{"compound": "Mg2CoZn2Hg", "space_group": "C2/m, No. 12", "method": "DFT-HSE06", "average volume per atom [Å^3/atom]": 17}
{"compound": "SrScAg2", "space_group": "P4/mmm", "method": "PET-OMAD-S (machine-learned potential)", "remark": "without LO-TO splitting", "highest optical phonon frequency at Γ [cm^-1]": 177}